Calculated properties

With hybrid DFT (HSE06), we obtain for a Si dangling bond (backed by three Si) with added F near the interface of SiO2 on Si0.75Ge0.25(001) strained to Si (0.8 Å deep in Si$_{0.75}$Ge$_{0.25}$, measured from interface 2) (remark: one site in one model; the site was built around H, so may be tight; a lower structure may be missing; not checked against measurements) an E$_b$ (>0 bound) vs. interstitial F at 8.4 Å in Si$_{0.75}$Ge$_{0.25}$, E$_F$ = E$_{VBM}$(Si$_{0.75}$Ge$_{0.25}$) of 2.47 eV, a fluorine binding energy (> 0 if bound) relative to the interstitial 8.4 Å within Si$_{0.75}$Ge$_{0.25}$, E$_F$ at mid-gap of Si$_{0.75}$Ge$_{0.25}$ of 2.93 eV and a F binding energy, interstitial reference 8.4 Å into the Si$_{0.75}$Ge$_{0.25}$ (positive = bound), n-type limit with E$_F$ at the Si$_{0.75}$Ge$_{0.25}$ CBM of 2.46 eV.